Simulation summary

V4Cr2Mn3 in P-3m1, neutral V-on-Cr antisite, 36-atom cell / r²SCAN / density of states within about 0.4 eV of the Fermi energy 0.615 states/eV per atom
SrPt2GaGe in P4/nmm, neutral Va_Pt (4-fold site), 30-atom supercell / PBEsol / density of states within about 0.4 eV of the Fermi energy 0.521 states/eV per atom
Sr5BiAs2 in Fmmm / r²SCAN / density of states within about 0.4 eV of the Fermi energy 0.290 states/eV per atom
RuPt4Pd in P4/mmm, neutral Pt_Ru, 54-atom supercell / r²SCAN / density of states within about 0.4 eV of the Fermi energy 1.276 states/eV per atom
MgLaPd2Ga in I-4m2, Zr substituting for La, 1 in 5 / optB88-vdW / density of states within about 0.4 eV of the Fermi energy 0.573 states/eV per atom
V3C in Cmcm, S_C, 1 in every 6 substituted / rMS-RPBEl / density of states within about 0.4 eV of the Fermi energy 0.515 states/eV per atom
Ta5C2N3 in Cm / vdW-DF-cx / density of states within about 0.4 eV of the Fermi energy 0.460 states/eV per atom
Mg5Ga2 in C2/c / HSE06 / density of states within about 0.4 eV of the Fermi energy 0.284 states/eV per atom
Y2Rh3Si in R-3m, neutral Rh-on-Si antisite, 24-atom cell / r²SCAN / density of states within about 0.4 eV of the Fermi energy 0.536 states/eV per atom
Rh2CoAl4 in P4/mmm, neutral Co-on-Rh antisite (site 2 of 2), 28-atom cell / r²SCAN / density of states within about 0.4 eV of the Fermi energy 0.443 states/eV per atom
TaIr in Pmma, (001) surface, 4.8 Å film / r2SCAN+SOC / density of states within about 0.4 eV of the Fermi energy 0.683 states/eV per atom
LuPt2Si2 in P4/nmm, neutral Va_Pt (5-fold site), 30-atom supercell / r²SCAN / density of states within about 0.4 eV of the Fermi energy 0.432 states/eV per atom
AgCu3 in P4/mmm, neutral Cu vacancy (next to 12 Cu), 32-atom cell / r2SCAN+SOC / density of states within about 0.4 eV of the Fermi energy 0.282 states/eV per atom
BaPdSi3 in I4mm, Sn_Si (5-fold site), 1 in every 15 substituted / r2SCAN+SOC / density of states within about 0.4 eV of the Fermi energy 0.325 states/eV per atom
FeAl3Si2 in Pbcn, Zn substituting for Fe, 1 in 4 / HLE17 / density of states within about 0.4 eV of the Fermi energy 0.291 states/eV per atom
AgCu2TiS4 in I-42m, Br_S, 1 in every 16 substituted / HSE06 / density of states within about 0.4 eV of the Fermi energy 0.472 states/eV per atom
Hf2Sn in I4/mcm, As_Sn, 1 in every 8 substituted / r²SCAN / density of states within about 0.4 eV of the Fermi energy 0.393 states/eV per atom
Ge2Si3C3 in Amm2, neutral Va_C (site 2 of 2), 32-atom supercell / GFN1-xTB (tight binding) / density of states within about 0.4 eV of the Fermi energy 0.146 states/eV per atom
TaIr2Cu in I4/mmm / BLYP / density of states within about 0.4 eV of the Fermi energy 0.545 states/eV per atom
NbMo3Se4Te4 in P3m1 / HSE06 / density of states within about 0.4 eV of the Fermi energy 0.257 states/eV per atom
Ag6TeO8 in R-3 / SOGGA / density of states within about 0.4 eV of the Fermi energy 0.363 states/eV per atom
AgRh5Se8 in F-43m / vdW-DF3-opt2 / density of states within about 0.4 eV of the Fermi energy 0.562 states/eV per atom
D022 TaAl3, Ag_Al (site 1 of 2), 1 in every 27 substituted / PBEsol / density of states within about 0.4 eV of the Fermi energy 0.243 states/eV per atom
ZnIn7 in Fm-3m, Mg_Zn, 1 in every 4 substituted / HSE06 (remark: doubtful) / density of states within about 0.4 eV of the Fermi energy 0.489 states/eV per atom